nickel nitride [P-6m2, no. 187], fixed Mn3N cell; PBEsol+SOC; net magnetization: 0.13 μB/atom
Co2AlSi [P4/mmm]; LDA (VWN); net magnetization: 0.21 μB/atom
CsNdO2 [R-3m, no. 166], at a pressure of 2 GPa; r²SCAN+SOC; net magnetization: 0.75 μB/atom
V3Co6ZnGa2 [Immm]; DFT-PBEsol; net magnetization: 0.42 μB/atom
AgCu2GaO4 [I-42m, no. 121]; MS1; net magnetization: 0.25 μB/atom
FeCo2Pb [Fm-3m, no. 225]; TM; net magnetization: 1.49 μB/atom
AlB2-type MnB2 [P6/mmm], +3.38% shear strain between [0001] and [11-20]; DFT-r2SCAN; net magnetization: 0.00 μB/atom; vs experimental value: unstrained MnB2 (AlB2 type, P6/mmm): saturation moment per atom 0.0833 μB (bulk magnetic measurements)
Fe2CoPt2Ni [P4mm, no. 99]; DFT-PBEsol; net magnetization: 1.47 μB/atom
ordered MnCd0.5Zn0.5O2 [I-42m, no. 121], fixed Mg2CdZnO4 cell; DFT (LDA); net magnetization: 1.23 μB/atom
Sc2Mn2Ni3Ru [Fmmm, no. 69]; DFT-r2SCAN; net magnetization: 1.16 μB/atom
gadolinium pyrosilicate [C2/m, no. 12], at a pressure of 5 GPa; DD-r²SCANH; net magnetization: 1.27 μB/atom
Fe3GaAl2 [P4/mmm, no. 123]; DFT-PBEsol; net magnetization: 0.34 μB/atom
Ti3InO [Pm-3m, no. 221]; HISS; net magnetization: 1.00 μB/atom
WPt2Ni [I-4m2, no. 119], fixed TaPt2Ni cell; DFT (LDA); net magnetization: 0.00 μB/atom
Rh5Co [P4/mmm], at 3 GPa; DFT-r2SCAN (remark: doubtful); net magnetization: 0.00 μB/atom
Mn5Si [Cmmm, no. 65], at a pressure of 2 GPa; DFT-PBEsol; net magnetization: 0.50 μB/atom
MoRh2Al [I4/mmm, no. 139]; WC; net magnetization: 0.00 μB/atom
Sc3Ti3W2Zn4 [I4/mmm, no. 139]; DFT (LDA); net magnetization: 0.04 μB/atom
NiV [Pm-3m, no. 221], fixed MoV cell; r²SCAN+rVV10; net magnetization: 1.39 μB/atom
MnRuNiAl [F-43m]; DFT (LDA); net magnetization: 0.94 μB/atom
CoAu2AgIn [P3m1, no. 156]; DFT-HSE06; net magnetization: 0.41 μB/atom
Mn2RhB2 [Cmmm]; DFT-r2SCAN; net magnetization: 1.33 μB/atom
BiFeB2O6 [R-3], on the lattice of YFeB2O6; HISS; net magnetization: 0.50 μB/atom
HfV3N4 [Pmm2, no. 25], fixed HfNb3N4 cell; DFT-r2SCAN (remark: doubtful); net magnetization: 0.30 μB/atom